{"compound": "(NOF2)(BF4)", "space_group": "Cm", "method": "optB86b-vdW", "magnetization M [μB/atom]": 0.0}
{"compound": "Sr2CaMgSn2", "space_group": "No. 137", "method": "r2SCAN+rVV10", "theoretical bandgap [eV]": 0.6}
{"compound": "AgTaS2", "space_group": "No. 187", "method": "anisotropic Eliashberg theory in PBEsol", "superconducting transition temperature from anisotropic Eliashberg theory [K]": 1.7}
{"compound": "ScHfP2", "space_group": "R-3m", "method": "DFT (r2SCAN)", "minimum over directions of the r2SCAN phonon-limited resistivity ρ at room temperature [μΩ-cm]": 16.73, "r2SCAN electrical resistivity anisotropy ratio (max/min)": 1.07, "r2SCAN electron-phonon resistivity at 77 K in the Ziman approximation [μΩ-cm]": 2.30, "phonon-limited (1/ρ)(dρ/dT) at room temperature from r2SCAN [% per K]": 0.382, "Drude mean free time of electrons at room temperature from the r2SCAN functional [fs]": 9.3, "r2SCAN plasma frequency [eV]": 5.56}
{"compound": "AgHF2", "space_group": "No. 123", "method": "r2SCAN+D4", "magnetization M [μB/atom]": 0.0}
{"compound": "Mg3In", "space_group": "No. 166", "method": "DFT (r2SCAN)", "minimum over directions of the r2SCAN phonon-limited resistivity ρ at room temperature [μΩ-cm]": 10.38, "r2SCAN electrical resistivity anisotropy ratio (max/min)": 1.03, "r2SCAN electron-phonon resistivity at 77 K in the Ziman approximation [μΩ-cm]": 1.81, "phonon-limited (1/ρ)(dρ/dT) at room temperature from r2SCAN [% per K]": 0.358, "Drude mean free time of electrons at room temperature from the r2SCAN functional [fs]": 12.6, "r2SCAN plasma frequency [eV]": 6.10}
{"compound": "TeIBr", "space_group": "No. 62", "method": "optB86b-vdW", "D_calc [g/cm³]": 5.28, "formation energy ΔEcp relative to the most competing phases [meV atom⁻¹]": 31}
{"compound": "Ba(N3)Cl", "space_group": "P21/m", "method": "hybrid DFT (HSE06)", "ε_inf": 2.99, "lowest optical phonon frequency at Γ [1/cm]": 61, "ω_max(Γ) with LO–TO splitting [1/cm]": 2261}
{"compound": "TlBH4", "space_group": "P42/nmc", "method": "DFT (r2SCAN)", "phonon frequency ω of the strongest Raman-active mode with 1500 < ω < 3000 cm⁻¹ [1/cm]": 2312, "differential Raman cross-section per unit volume of the most intense peak between 1500 and 3000 cm⁻¹ [10⁻⁹ per cm and steradian]": 623.9, "Raman efficiency summed over all non-longitudinal modes between 1500 and 3000 cm⁻¹ [10⁻⁹ per cm and steradian]": 661.7, "area of the dominant Raman band in the 1500–3000 cm⁻¹ window normalised to the whole-spectrum area [%]": 81}
{"compound": "Heusler Au2ZrIn", "method": "DFT (r2SCAN)", "formation energy from the elements [eV/atom]": -0.5}
{"compound": "Be2P2O7", "space_group": "No. 5", "method": "r2SCAN+rVV10", "magnetization M [μB/atom]": 0.0}
{"compound": "AcNbO3", "space_group": "No. 221", "method": "DFT (r2SCAN)", "maximum local moment m_max [μ_B]": 0.50, "saturation magnetic polarisation Js [T]": 0.00, "magnitude of the spin polarization at the Fermi level [%]": 0.0, "E(lowest non-FM order) − E(FM) [meV per magnetic atom]": -30}
{"compound": "Pd4AgInSi", "space_group": "No. 123", "method": "DFT (PBEsol)", "resistivity of a square wire of width 8 nm at room temperature [μΩ-cm]": 21.1}
{"compound": "UO3", "space_group": "Pm-3m", "experiment": "density = 6.69 g/cm³ (δ, cubic)", "method": "r2SCAN+D4", "D_calc [g/cm³]": 6.72, "formation energy ΔEcp relative to the most competing phases [meV atom⁻¹]": 18}
{"compound": "CsGaI4", "space_group": "No. 23", "method": "r2SCAN+rVV10", "magnetization M [μB/atom]": 0.0}
{"compound": "BaCd2Bi2", "space_group": "No. 139", "method": "r2SCAN+rVV10", "D_calc [g/cm³]": 8.08, "formation energy ΔEcp relative to the most competing phases [meV atom⁻¹]": 17, "cohesive energy [eV/atom]": 2.51, "total density of states (TDOS) at EF [per eV per atom]": 0.077}